[optB88-vdW//r²SCAN+rVV10] amorphous HfO2 with 6.7 OH per nm², reaction EtSH → SEt* + H* (by S-H scission; EtSH = ethanethiol), 1.19 nm² cell (remark: not checked against measurements; one patch of a glass that a learned potential made; other bonds change too): energy of the adsorbed products relative to the separated reactants, with surface annealing = -0.79 eV
[scalar-relativistic r²SCAN] neutral S atom interacting with a neutral Ar atom in vacuum, most stable electronic state found: highest occupied orbital eigenvalue ε_H at 0.15 Å = -3.77 eV, highest occupied orbital eigenvalue ε_H at 0.2 Å = -3.26 eV, highest occupied orbital eigenvalue ε_H at 0.25 Å = -3.08 eV, highest occupied orbital eigenvalue ε_H at 0.3 Å = -2.92 eV, highest occupied orbital eigenvalue ε_H at 0.35 Å = -8.13 eV, highest occupied orbital eigenvalue ε_H at 0.4 Å = -8.04 eV
[RPBE//rev-vdW-DF2] the reaction H2O* + O* → 2 OH* on Ru(0001) (remark: not checked against measurements): reaction energy with each species adsorbed separately = 0.39 eV
[r²SCAN] amorphous InGaZnO4 of low density (5.24 g/cm³), O atom (bonded to 2 In, 1 Ga and 1 Zn; 2.74 Å from the defect) at an O vacancy (charge 0; the missing O was bonded to 2 In and 2 Zn; nearest metals In at 1.8 Å, In at 2.2 Å, Zn at 2.5 Å and Zn at 2.6 Å) (remark: not checked against measurements; a learned potential made the glass; with the core hole its sign may differ): initial-state chemical shift of the O 1s binding energy from its mean in the defect-free film = 1.18 eV, initial-state oxygen 1s core-electron binding energy minus that of the same atom without the defect = 0.04 eV
[binary-encounter-Bethe (BEB) theory on Hartree-Fock orbitals with an ωB97M-V threshold] gaseous GeMeF3, name: trifluoro(methyl)germane (remark: not checked against measurements): electron-impact ionisation rate coefficient for Maxwellian electrons at kT = 2 eV = 2.1e-17 m³/s, electron-impact ionisation rate coefficient for Maxwellian electrons at kT = 3 eV = 3.4e-16 m³/s, electron-impact ionisation rate coefficient for Maxwellian electrons at kT = 5 eV = 4e-15 m³/s, electron-impact ionisation rate coefficient for Maxwellian electrons at kT = 10 eV = 3.3e-14 m³/s
[RPBE] Ta (space group Im-3m), in tension along [111], other stresses relaxed (remark: past the first instability in r2SCAN): true stress in tension at 22.5% strain = 21.9 GPa, true stress in tension at 25% strain = 23.5 GPa, true stress in tension at 27.5% strain = 24.8 GPa, true stress in tension at 30% strain = 26.0 GPa, true stress in tension at 32.5% strain = 26.6 GPa, true stress in tension at 35% strain = 26.9 GPa
[PBEsol] trigonal Al3 Ni2 (space group P-3m1), randomly placed Ni vacancies, 12.0 defects per 100 lattice sites, i.e. 30% of the Ni sublattice: rms displacement u_rms of atoms from their lattice sites = 0.10 angstrom, largest principal strain against the perfect crystal at equal volume (in any cell, uncertain by up to 2 points) = 0.3 %
[HSE06] 3C-carborundum (space group F-43m), N-vacancy pair (N_C–v_C), lowest-energy structure taken separately for each charge (remark: not checked against measurements): relaxation volume (charge state -1, electron reservoir at the VBM) = -1.8 Å^3, relaxation volume for q = -1, E_F at the CBM = -1.4 Å^3, (dE_f/dε_∥)_min over orientations, (001) biaxial strain, tension positive, q = -1, E_F = E_VBM = -29 meV/%, (dE_f/dε_∥)_max over orientations, (001) biaxial strain, tension positive, q = -1, E_F = E_VBM = 67 meV/%, lowest slope of formation energy vs. tensile strain among defect orientations, uniaxial stress along [110], charge -1, Fermi level at the valence band maximum = -102 meV/%, upper limit over orientations of the formation energy vs. tensile strain slope, uniaxial stress along [110], charge -1, Fermi energy at the valence band edge = 173 meV/%
[r²SCAN+rVV10] tetragonal (P42/nmc) ZrO2 with Ti on 6.25% of the cation sites, stress-free, one quasi-random Zr30Ti2O64 cell: mass density = 5.979 g/cm3
[HSE06-D3(BJ)//r²SCAN+rVV10] otherwise H-covered Si(001)-2×1, with its top three layers of Ge, reaction Cl* + H* → HCl(g) (recombinative desorption) at neighbouring atoms of two dimers in one row (Ge-Cl and Ge-H), 2.36 nm² slab cell (remark: r2SCAN+rVV10 missed its lab check on barriers; its electronic state is in doubt; the saddle may be that of another motion): reaction barrier = 2.63 eV, reverse activation energy from the adsorbed products = 0.06 eV, overall activation energy, largest rise from any state to a later one, with desorption included = 2.63 eV
[CCSD(T)//ωB97X-D3(BJ)] the gas-phase dissociative ionization e⁻ + SeH(SMe) → Se(SMe) + H⁺ + 2 e⁻ (remark: not checked against measurements): thermodynamic threshold (T = 0 K) = 16.38 eV
[LAK on r²SCAN geometries] amorphous In-Ga-Zn oxide (In:Ga:Zn = 3:1:2), O atom (bonded to 2 In and 1 Ga; 2.58 Å from the defect) at an O vacancy holding one H (charge -1; as H on metal; the missing O was bonded to 3 In; nearest metals In at 1.5 Å, In at 2.2 Å, Ga at 2.5 Å, In at 2.7 Å and In at 3.5 Å) (remark: such values missed their lab check; a learned potential made the glass; it may ionize in a larger cell; metals trap two of the electrons, and in HSE06 such forms are almost never as stable as charge +1; includes a lasting rearrangement of the glass): electric quadrupole coupling constant C_Q of the O-17 nucleus = 5.83 MHz
[CCSD(T)//ωB97X-D3(BJ)] dissociative (e,2e) reaction of gas-phase SeO2Cl2 leading to neutral SeO2Cl and the Cl⁺ ion (remark: not checked against measurements): thermodynamic threshold (T = 0 K) = 14.95 eV
[transition-state theory on r²SCAN+rVV10] methylated amorphous SiO2 as a model for SiOCH, with 2.8 Si–CH3 nm⁻² and 1.4 OH nm⁻², reaction phenol → OPh* + H* (by O-H scission, opening one of the surface's Si-O bonds), 10 Pa gas pressure, 1.45 nm² cell (remark: this method missed its lab check on sticking probabilities; one patch of a glass that a learned potential made; the product can fall back, so it assumes a further step that takes 1 s; the slab may have a lower form): log10 of the net rate per site in s⁻¹ at 150 °C, ignoring competing reactions = -4.7, log10 of the net rate per site in s⁻¹ at 250 °C, ignoring competing reactions = -6.0, log10 of the net rate per site in s⁻¹ at 350 °C, ignoring competing reactions = -7.2, log10 of the net rate per site in s⁻¹ at 450 °C, ignoring competing reactions = -8.0
[ωB97X-D3(BJ)] gaseous InMe(OEt), name: ethoxo(methyl)indium: zero-point vibrational energy (ZPVE) = 2.851 eV
[r²SCAN+rVV10] Hf0.5Zr0.5O2 (polar orthorhombic Pca2₁) doped with Al on 6.25% of the cation sublattice and charge-balanced by vacancies on 1.56% of O sites, Hf15Zr15Al2O63 SQS (one configuration), (111) film strained biaxially by -2%, collective polarization reversal, anions crossing the cation planes, Pbcm-mediated (remark: not checked against measurements; the polar phase is strongly distorted): energy barrier for polarization reversal = 131.1 meV per formula unit, relative energy of the reversed state (initial state = 0, dopants not redistributed) = 15.4 meV per formula unit, ferroelectric polarization P_s along c, half of the total reversal 2P_s = 77.8 μC cm⁻², out-of-plane spontaneous polarization = 46.9 μC cm⁻²
[HSE06 ΔSCF on r²SCAN geometries] amorphous oxide of In and Ga in the atomic ratio 3:1, hydroxyl's O at an O vacancy holding two H (charge +2) (remark: a learned potential made the glass; some sites include a lasting rearrangement of the glass): site-to-site variation (1σ) in the O 1s core-level shift across 4 sites = 0.48 eV
[RPBE + transition-state theory with r²SCAN vibrations] cubic Al3Sc (scandium trialuminide) (space group Pm-3m), off-stoichiometric, +0.2 at.% Sc (remark: the same calculation in r2SCAN missed its lab check on diffusion in compounds; a lower path may exist): local Arrhenius slope −k_B ∂ln D/∂(1/T) at 300 °C for net-transport, non-tracer D of whole formula units = 1.68 eV, base-10 logarithm of the diffusion coefficient for net transport of the compound as whole formula units, non-tracer, in cm²/s, at 100 °C = -26.5, base-10 logarithm of the diffusion coefficient for net transport of the compound as whole formula units, non-tracer, in cm²/s, at 300 °C = -18.5, base-10 logarithm of the diffusion coefficient for net transport of the compound as whole formula units, non-tracer, in cm²/s, at 400 °C = -16.3
[r²SCAN] Mg and Hf co-doped wurtzite GaN (12.5% and 12.5% of cation sites, respectively), cell and ions relaxed to zero stress, single Ga36Mg6Hf6N48 SQS cell (remark: not checked against measurements): ε_⊥^S (static, E ⊥ c) = 10.07, static k value along c at fixed strain = 12.26
[HSE06 on r²SCAN geometries] a-In–Ga–Zn–O with cation ratio In:Ga:Zn = 2:1:1, Zn atom (bonded to 5 O; 2.62 Å from the defect) at an O vacancy holding one H (charge -1; as H on metal; the missing O was bonded to 1 In, 1 Ga and 1 Zn; nearest metals In at 2.2 Å, In at 2.6 Å, Ga at 3.3 Å, Zn at 3.6 Å and Ga at 3.8 Å) (remark: such values missed their lab check; a learned potential made the glass; it may ionize in a larger cell; metals trap two of the electrons, and in HSE06 such forms are almost never as stable as charge +1; includes a lasting rearrangement of the glass): ⁶⁷Zn NMR quadrupolar coupling parameter C_Q = 22.3 MHz
[HSE06 + Boltzmann transport with a constant relaxation time] Pt2Ga3 (space group P-3m1), r2SCAN structure (remark: the same calculation in r2SCAN missed its lab check on Hall coefficients for a constant mean free path): weak-field ordinary Hall coefficient at 295 K with the magnetic field along the a axis = 4.57 ×10⁻¹⁰ m³/C, ordinary weak-field Hall coefficient at 295 K with the field along the c axis (negative for electron-like carriers) = 4.73 ×10⁻¹⁰ m³/C, 295 K ordinary Hall coeff. (low field, avg. over directions, − for electrons, + for holes) = 4.62 ×10⁻¹⁰ m³/C
[ωB97M-V/SMD//B3LYP-D4] intermediate in the aqueous cleavage of the Si-C bond of Si(OH)2F-CH2SiH3 (a cluster model of SiC or SiCO) by acid hydrolysis with H3O⁺, 3 further explicit waters, etchant at 1 mol/L, direct path with no adduct; at this point: with the bond whole: Wiberg index of the scissile Si–C bond to the leaving group = 0.46, IAO charge on the central Si atom = 2.00 e, net atomic charge of the leaving C from IAO population analysis = -1.05 e
[a mean-field microkinetic model on rev-vdW-DF2 (worse than guessing on published processes)] thermal ALD of Mo on Mo(110) from Mo((CH3)3CN)2(N(CH3)2)2, then chd, doses: 10 Pa for 2 s then 100 Pa for 10 s, with 5 s purges, chd: 1,3-cyclohexadiene (remark: this model missed its lab check; the model has no sink for the precursor's carbon, so any that stays limits growth; no growth of Mo, with solid C favoured; that may be false, as this functional puts deposition too far uphill): net Mo deposition per ALD cycle at 100 °C = 0.00 atoms/nm², net Mo deposition per ALD cycle at 200 °C = 0.00 atoms/nm², net Mo deposition per ALD cycle at 300 °C = 0.00 atoms/nm², net Mo deposition per ALD cycle at 400 °C = 0.00 atoms/nm²
[scalar-relativistic r²SCAN] neutral He atom interacting with a neutral S atom in vacuum, lowest state found, E_int/V_nn, with V_nn the nuclear repulsion energy (remark: not checked against measurements): φ(r = 1.2 Å) = 0.00838, φ(r = 1.3 Å) = 0.00707, φ(r = 1.4 Å) = 0.00649, φ(r = 1.5 Å) = 0.00637, φ(r = 1.6 Å) = 0.00652, φ(r = 1.8 Å) = 0.00423